Computed values

Task: estimate the r2SCAN+U result for Na3MoO4I (P4/nmm).
Answer: formation energy -1.9 eV atom⁻¹

Task: estimate the r²SCAN result for tetragonal ZrOSe (P4/nmm, tetragonal).
Answer: cell volume per atom 15 Å³/atom

Q: What does r²SCAN give for the (211) cubic Pt7Si3 surface (Im-3m, cubic) (remark: perhaps lowered by a distortion)?
A: The E_surf is 0.9 J/m2.

Q: What does r2SCAN+rVV10 give for monoclinic Nb2PdSe6 (C2/m, monoclinic)?
A: The formation energy is -0.8 eV atom⁻¹.

Task: estimate the r²SCAN result for rhombohedral Rh2Al2ZnO7 (R3m, rhombohedral).
Answer: crystal density 5.95 g/cm³, formation energy ΔEcp relative to the most competing phases 56 meV per atom and crystal binding energy relative to isolated atoms 5.29 eV atom⁻¹

Q: What does r2SCAN+rVV10 give for the (10-10) trigonal PtKRbGe surface (P3m1, trigonal)?
A: The E_surf is 0.3 J/m2.

Q: What does r²SCAN give for the (001) tetragonal Fe2LuSi2 surface (I4/mmm, tetragonal) (remark: on (001), nearest to Lu and Si)?
A: The energy barrier for NH3 dissociation from the molecularly adsorbed state (r²SCAN) is 0.67 eV, the ETS for NH3 dissociation in r2SCAN is -0.42 eV and the r2SCAN energy of NH3 fragments coadsorbed on neighboring sites is -1.18 eV.

Q: What does DD-RSH-CAM give for rhombohedral Al4C3 (R-3m, rhombohedral)?
A: The computed smallest vertical gap relative to the band gap Eg, both from DD-RSH-CAM is 0.74 eV.

Q: What does PET-MAD, on a structure that it relaxed and DFT didn't give for the (0001) trigonal CuRh2 surface (P-3m1, trigonal)?
A: The E_ads(C) (MLIP relaxation and energy) is 3.64 eV, the E_ads(CH3) from MLIP relaxation is 0.49 eV and the carbon adsorption energy minus CH3 adsorption energy, relaxed and evaluated with a machine-learning interatomic potential is 3.15 eV.

Q: What does r2SCAN+rVV10 give for orthorhombic AlLi3Se3 (P2221, orthorhombic)?
A: The magnetic moment is 0.0 Bohr magnetons per atom.

Q: What does r²SCAN give for Pd6B (P2/c)?
A: The crystal density is 11.00 g/cm³, the formation energy ΔEcp relative to the most competing phases is 35 meV per atom, the crystal binding energy relative to isolated atoms is 4.56 eV atom⁻¹ and the N(EF) is 0.63 per eV per atom.

Q: What does PBEsol give for La on 3-plane AlP on GaP(110)?
A: The log10 DOS at mid-gap is 13.47 per eV and cm² and the work of separation is 2.18 J/m2.